When the dissociation of adsorbed AlHCl into adsorbed AlCl and H on W(110) is calculated with harmonic transition-state theory on r2SCAN+rVV10//rev-vdW-DF2 (remark: the same calculation in rev-vdW-DF2 missed its lab check on barriers; no saddle, as the path falls straight to the products), the 200 °C forward rate constant, log10(k/s⁻¹) is 12.7, the 300 °C forward rate constant, log10(k/s⁻¹) is 12.7, the 400 °C forward rate constant, log10(k/s⁻¹) is 12.7 and the log10 of the reverse rate constant in s⁻¹ at 300 °C, per site at unit coverages is 10.8.

We ran harmonic transition-state theory on RPBE//rev-vdW-DF2 on the reaction Ti(N(CH3)2)Cl* → TiCl* + N(CH3)2* on Al-terminated Al3Ti(110) (remark: the program warned about an electronic state) and found that its 200 °C forward rate constant, log10(k/s⁻¹) is 1.6, its 300 °C forward rate constant, log10(k/s⁻¹) is 3.5, its 400 °C forward rate constant, log10(k/s⁻¹) is 4.8 and its log10 of the reverse rate constant in s⁻¹ at 300 °C, per site at unit coverages is 6.0.

We ran harmonic transition-state theory on RPBE//rev-vdW-DF2 on the dissociation of adsorbed CH3C(N)NCH2O into adsorbed CH3C(N)NCHO and H on Cu(111) and found that its 200 °C forward rate constant, log10(k/s⁻¹) is 6.3, its 300 °C forward rate constant, log10(k/s⁻¹) is 7.5, its 400 °C forward rate constant, log10(k/s⁻¹) is 8.3 and its log10 of the reverse rate constant in s⁻¹ at 300 °C, per site at unit coverages is 1.2.

We ran harmonic transition-state theory on optB88-vdW//rev-vdW-DF2 on CH3CC* → CH2CC* + H* on the Al-terminated Al3Ta(110) surface (remark: the same calculation in rev-vdW-DF2 missed its lab check on barriers) and found that its 200 °C forward rate constant, log10(k/s⁻¹) is -0.6, its 300 °C forward rate constant, log10(k/s⁻¹) is 1.7, its 400 °C forward rate constant, log10(k/s⁻¹) is 3.3 and its log10 of the reverse rate constant in s⁻¹ at 300 °C, per site at unit coverages is 5.5.

When the reaction SiClOC(CH3)(CHC(CH3)(O))* → acac* + SiCl* on Ni/Si-terminated NiSi(010) (axes b < a < c) (acac: acetylacetonate) is calculated with harmonic transition-state theory on rev-vdW-DF2 (remark: this method missed its lab check on barriers), the 200 °C forward rate constant, log10(k/s⁻¹) is 9.1, the 300 °C forward rate constant, log10(k/s⁻¹) is 9.9, the 400 °C forward rate constant, log10(k/s⁻¹) is 10.4 and the log10 of the reverse rate constant in s⁻¹ at 300 °C, per site at unit coverages is 7.2.

We ran harmonic transition-state theory on rev-vdW-DF2 on the reaction Ni(acac)2* + H* → Ni(acac)* + Hacac* on Ni(111) (Hacac: acetylacetone (enol), acac: acetylacetonate) (remark: this method missed its lab check on barriers; close to its periodic image, so may depend on the cell's size; the saddle is only one stage's, and another may be higher; DFT didn't follow the whole path) and found that its log10 of the forward reaction rate per site in s⁻¹ at unit coverages and 200 °C is 0.7, its log10 of the forward reaction rate per site in s⁻¹ at unit coverages and 300 °C is 3.1, its log10 of the forward reaction rate per site in s⁻¹ at unit coverages and 400 °C is 4.9 and its log10 of the reverse rate constant in s⁻¹ at 300 °C, per site at unit coverages is 8.8.

We ran harmonic transition-state theory on rev-vdW-DF2 on the reaction cyclo[CH(SiH)CHCHCHCH]* → cyclo[CH(Si)CHCHCHCH]* + H* on Si-terminated PtSi(011) (axes b < a < c) (remark: this method missed its lab check on barriers) and found that its 200 °C forward rate constant, log10(k/s⁻¹) is 8.8, its 300 °C forward rate constant, log10(k/s⁻¹) is 9.6, its 400 °C forward rate constant, log10(k/s⁻¹) is 10.1 and its log10 of the reverse rate constant in s⁻¹ at 300 °C, per site at unit coverages is 7.1.

When the reaction AlH3(N(CH3)3)* → AlH2(N(CH3)3)* + H* on Al/Ni-terminated NiAl(110) precovered with 8.5 CO per nm² (simulation cell of 0.94 nm² in the surface plane) is calculated with harmonic transition-state theory on optB88-vdW//rev-vdW-DF2 (remark: the same calculation in rev-vdW-DF2 missed its lab check on clean surfaces' barriers; the saddle has no imaginary mode on a rigid slab; the layer rearranges into a higher form than its reference, and a lower one may exist; may be too fast, as any rise to the separated fragments isn't counted), the 200 °C forward rate constant, log10(k/s⁻¹) is 10.4, the 300 °C forward rate constant, log10(k/s⁻¹) is 10.7, the 400 °C forward rate constant, log10(k/s⁻¹) is 10.9 and the base-10 logarithm of the reaction probability per incident gas molecule at 300 °C, if not blocked by the layer is -1.0.

We ran harmonic transition-state theory on r2SCAN+rVV10//rev-vdW-DF2 on the reaction Ru(dmpd)2* → Ru(CH3C(CH)CHC(CH2)CH3)(dmpd)* + H* on Ru(0001) precovered with 10.1 H per nm² (1.59 nm² cell, dmpd: 2,4-dimethylpentadienyl) (remark: the same calculation in rev-vdW-DF2 missed its lab check on clean surfaces' barriers; the barrier may be too high, as the path starts above the reactants' lowest state; the search may have missed a lower arrangement of the layer; only an estimate, as no saddle converged; may be too fast, as any rise to the separated fragments isn't counted) and found that its 200 °C forward rate constant, log10(k/s⁻¹) is 10.0, its 300 °C forward rate constant, log10(k/s⁻¹) is 10.5 and its 400 °C forward rate constant, log10(k/s⁻¹) is 10.8.

When the reaction cyclo[CH2CH2CH2CHCH]* → cyclo[CH2CH2CHCHCH]* + H* on Mo(110) is calculated with harmonic transition-state theory on RPBE//rev-vdW-DF2, the 200 °C forward rate constant, log10(k/s⁻¹) is 8.5, the 300 °C forward rate constant, log10(k/s⁻¹) is 9.3, the 400 °C forward rate constant, log10(k/s⁻¹) is 9.8, the log10 of the reverse rate constant in s⁻¹ at 300 °C, per site at unit coverages is 6.7 and the reactive sticking coefficient at 300 °C (log10) is -3.6.

We ran harmonic transition-state theory on optB88-vdW//rev-vdW-DF2 on HCO(a) → CH(a) + O(a) on the Si-terminated (112) face of the tetragonal polymorph of WSi2 (remark: the same calculation in rev-vdW-DF2 missed its lab check on barriers) and found that its 200 °C forward rate constant, log10(k/s⁻¹) is 5.1, its 300 °C forward rate constant, log10(k/s⁻¹) is 6.6 and its 400 °C forward rate constant, log10(k/s⁻¹) is 7.6.

We ran harmonic transition-state theory on r2SCAN+rVV10//rev-vdW-DF2 on the reaction Al(CH3)3* → Al(CH3)2* + CH3* on Al/Sc-terminated Al3Sc(111) precovered with 16.4 Al per nm² (1.16 nm² cell) (remark: the same calculation in rev-vdW-DF2 missed its lab check on clean surfaces' barriers; the surface itself rearranges; an adsorbed state may be short-lived; only an estimate, as no saddle converged) and found that its 200 °C forward rate constant, log10(k/s⁻¹) is 12.2, its 300 °C forward rate constant, log10(k/s⁻¹) is 12.3 and its 400 °C forward rate constant, log10(k/s⁻¹) is 12.4.

We ran harmonic transition-state theory on optB88-vdW//rev-vdW-DF2 on the dissociation of adsorbed CH3CHNH into adsorbed CH3CNH and H on Rh(111) (remark: the same calculation in rev-vdW-DF2 missed its lab check on barriers) and found that its 200 °C forward rate constant, log10(k/s⁻¹) is 9.3, its 300 °C forward rate constant, log10(k/s⁻¹) is 10.0, its 400 °C forward rate constant, log10(k/s⁻¹) is 10.5, its log10 of the reverse rate constant in s⁻¹ at 300 °C, per site at unit coverages is 6.1 and its reactive sticking coefficient at 300 °C (log10) is 0.0.

We ran harmonic transition-state theory on optB88-vdW//rev-vdW-DF2 on CH3CH2CH2C* ⟶ CH3CH2CHC* + H* at the Al-terminated (110) facet of γ-phase TiAl (remark: the same calculation in rev-vdW-DF2 missed its lab check on barriers) and found that its 200 °C forward rate constant, log10(k/s⁻¹) is 4.1, its 300 °C forward rate constant, log10(k/s⁻¹) is 5.6, its 400 °C forward rate constant, log10(k/s⁻¹) is 6.7 and its log10 of the reverse rate constant in s⁻¹ at 300 °C, per site at unit coverages is 4.3.

We ran harmonic transition-state theory on r2SCAN+rVV10//rev-vdW-DF2 on the reaction CH3CHO* → CH3CO* + H* on Al/Rh-terminated RhAl(110) (remark: the same calculation in rev-vdW-DF2 missed its lab check on barriers) and found that its 200 °C forward rate constant, log10(k/s⁻¹) is 10.2, its 300 °C forward rate constant, log10(k/s⁻¹) is 10.8, its 400 °C forward rate constant, log10(k/s⁻¹) is 11.2, its log10 of the reverse rate constant in s⁻¹ at 300 °C, per site at unit coverages is 4.0 and its reactive sticking coefficient at 300 °C (log10) is 0.0.

We ran harmonic transition-state theory on RPBE//rev-vdW-DF2 on the surface reaction SiHBr2(a) → SiHBr(a) + Br(a) on the Si termination of hexagonal MoSi2(10-11) (remark: the surface itself rearranges; an earlier saddle may be higher) and found that its 200 °C forward rate constant, log10(k/s⁻¹) is 10.3, its 300 °C forward rate constant, log10(k/s⁻¹) is 10.7, its 400 °C forward rate constant, log10(k/s⁻¹) is 10.9 and its log10 of the reverse rate constant in s⁻¹ at 300 °C, per site at unit coverages is 4.8.